DFT results

Crystal, Space group, Method, Optical dielectric constant calculated with r2SCAN, lab value
trigonal strontium cadmium iodide SrCd₂I₆, P3̄1m, r2SCAN meta-GGA, 4.19, -
Bi2InS4Cl, C2/m, r2SCAN meta-GGA, 9.41, -
orthorhombic rubidium yttrium zinc telluride RbYZnTe₃, Cmcm, r2SCAN meta-GGA, 6.17, -
monoclinic BaTa₂O₃(AsO₄)₂, Cm, r2SCAN meta-GGA, 3.56, -
Ba2As2O7, Pnma, r2SCAN meta-GGA, 2.82, -
MgSnI4, C2/m, r2SCAN meta-GGA, 5.26, -
CsTeF5, Pnma, r2SCAN meta-GGA, 2.29, -
orthorhombic potassium zinc beryllium oxide K₄ZnBeO₄, I222, r2SCAN meta-GGA, 2.95, -
α-dicalcium pyrophosphate, -, r2SCAN meta-GGA, 2.62, -
glaserite-type Cs₁.₅Na₀.₅MoO₄, -, r2SCAN meta-GGA, 2.75, -
trigonal BN (boron nitride), P3₁12, r2SCAN meta-GGA, 3.81, BN (phase not stated): electronic permittivity 4.5
hexagonal cesium yttrium copper oxide CsY₂CuO₄, P6̄m2, r2SCAN meta-GGA, 4.21, -